{"compound": "clean titanium (0001) surface", "system": "ordered monolayer of the thiol C12H26S (R-SH → RS* + ½ H2, R = dodecyl), 3.85 molecules per square nanometre, with 2 in the computational cell", "method": "r²SCAN+rVV10 on rev-vdW-DF2 geometries", "remark": "not checked against measurements; r2SCAN+rVV10's magnetism here may be an artefact", "Φ_bare [eV]": 4.62}
{"compound": "clean aluminum (111) surface", "system": "ordered monolayer of the sulfonic acid C6H6O3S (R-SO3H → RSO3* + ½ H2, R = phenyl), 4.15 molecules per square nanometre, with 2 in the computational cell", "method": "rev-vdW-DF2", "remark": "not checked against measurements", "Φ_bare [eV]": 4.23}
{"compound": "clean gold (111) surface", "system": "ordered monolayer of C6H6O (R-OH → RO* + ½ H2, R = phenyl), 3.43 molecules per square nanometre, with 1 in the computational cell", "method": "optB88-vdW on rev-vdW-DF2 geometries", "remark": "not checked against measurements; noisy by about 0.05 eV; without the herringbone reconstruction", "Φ_bare [eV]": 5.49}
{"compound": "clean iridium (111) surface", "system": "ordered monolayer of the carboxylic acid C12H22O2 (R-COOH → RCOO* + ½ H2, R = undec-10-enyl), 4.49 molecules per square nanometre, with 2 in the computational cell", "method": "optB88-vdW on rev-vdW-DF2 geometries", "remark": "not checked against measurements; noisy by about 0.05 eV", "Φ_bare [eV]": 5.77}
{"compound": "clean silver (111) surface", "system": "ordered monolayer of the phosphonic acid C6H7O3P (R-PO(OH)2 → RPO3* + H2, R = phenyl), 3.47 molecules per square nanometre, with 1 in the computational cell", "method": "optB88-vdW on rev-vdW-DF2 geometries", "remark": "not checked against measurements; noisy by about 0.05 eV", "Φ_bare [eV]": 4.77}
{"compound": "bare Rh(111)", "system": "ordered monolayer of the thiol C10H5F17S (R-SH → RS* + ½ H2, R = 1H,1H,2H,2H-perfluorodecyl), 3.22 molecules per nm², 2 per cell", "method": "optB88-vdW on rev-vdW-DF2 geometries", "remark": "not checked against measurements; noisy by about 0.05 eV", "Φ_bare [eV]": 5.46}
{"compound": "clean copper (100) surface", "system": "ordered monolayer of the thiol C6HF5S (R-SH → RS* + ½ H2, R = pentafluorophenyl), 3.94 molecules per square nanometre, with 2 in the computational cell", "method": "BEEF-vdW on rev-vdW-DF2 geometries", "remark": "not checked against measurements", "Φ_bare [eV]": 4.77}
{"compound": "clean RuO2(110)", "system": "ordered monolayer of the alcohol C8H18O (R-OH → RO* + H*, R = octyl, H* on a surface anion), 5.1 molecules per square nanometre, with 2 in the computational cell", "method": "rev-vdW-DF2", "remark": "not checked against measurements; r2SCAN+rVV10's magnetism here may be an artefact", "Φ_bare [eV]": 5.70}
{"compound": "clean NiAl(110)", "system": "ordered monolayer of the phosphonic acid C6H7O3P (R-PO(OH)2 → RPO3* + H2, R = phenyl), 3.46 molecules per square nanometre, with 2 in the computational cell", "method": "r²SCAN+rVV10 on rev-vdW-DF2 geometries", "remark": "not checked against measurements", "Φ_bare [eV]": 4.88}
{"compound": "clean platinum (111) surface", "system": "ordered monolayer of the alkyne C6H10 (R-C≡CH → RCC* + ½ H2, R = butyl), 5 molecules per square nanometre, with 1 in the computational cell", "method": "optB88-vdW on rev-vdW-DF2 geometries", "remark": "not checked against measurements; noisy by about 0.05 eV", "Φ_bare [eV]": 5.99}
{"compound": "bare Ta(110)", "system": "ordered monolayer of the carboxylic acid C12H22O2 (R-COOH → RCOO* + ½ H2, R = undec-10-enyl), 3.72 molecules per nm², 2 per cell", "method": "BEEF-vdW on rev-vdW-DF2 geometries", "remark": "not checked against measurements", "Φ_bare [eV]": 5.01}
{"compound": "clean RuAl(110)", "system": "ordered monolayer of the thiol C11H24OS (R-SH → RS* + ½ H2, R = 11-hydroxyundecyl), 3.99 molecules per square nanometre, with 1 in the computational cell", "method": "optB88-vdW on rev-vdW-DF2 geometries", "remark": "not checked against measurements; r2SCAN+rVV10's magnetism here may be an artefact; noisy by about 0.05 eV", "Φ_bare [eV]": 4.92}
{"compound": "unpassivated θ-TaN(0001), Ta-terminated", "system": "ordered monolayer of the thiol C10H5F17S (R-SH → RS* + ½ H2, R = 1H,1H,2H,2H-perfluorodecyl), 3.36 molecules per square nanometre, with 1 in the computational cell", "method": "BEEF-vdW on rev-vdW-DF2 geometries", "remark": "not checked against measurements", "Φ_bare [eV]": 5.26}